DFT results

Within a mean-field microkinetic model on r2SCAN+rVV10//rev-vdW-DF2 (worse than guessing on published processes), thermal ALD of Mo on Mo(110) from Mo(acac)3, then Si2H6 (doses: 10 Pa for 2 s then 100 Pa for 10 s, with 5 s purges, acac: acetylacetonate) (remark: this model missed its lab check; the precursor already loosens a ligand as it lands; the model has no sink for the precursor's carbon, so any that stays limits growth; no growth of Mo, with solid SiO2 favoured; that may be false, as this functional puts deposition too far uphill) is found to have a net per-cycle Mo growth at 100 °C of 0.00 atoms/nm², a net per-cycle Mo growth at 200 °C of 0.00 atoms/nm², a net per-cycle Mo growth at 300 °C of 0.00 atoms/nm² and a net per-cycle Mo growth at 400 °C of 0.00 atoms/nm².